| crystal | space group | system | method | remark | result |
|---|---|---|---|---|---|
| CuAl2 | I4/mcm | dissolved In, rich limits set by the pure elements or spontaneous vacancies, ignoring other compounds | RPBE on r2SCAN geometries | the same calculation in r2SCAN missed its lab check | equilibrium activation energy of diffusion by Al vacancies, from its most stable site (Cu-rich) 1.53 eV; equilibrium activation energy of diffusion by Al vacancies, from its most stable site (Al-rich) 1.75 eV |
| Al$_{3}$Sc | Pm$\bar{3}$m | Cr impurity, chemical potentials bounded by the elemental phases or spontaneous vacancy formation, competing compounds not considered | r2SCAN | this method missed its lab check | equilibrium activation energy of diffusion by Al vacancies, from its most stable site (Al-rich) 3.41 eV; equilibrium activation energy of diffusion by Al vacancies, from its most stable site (Sc-rich) 2.09 eV |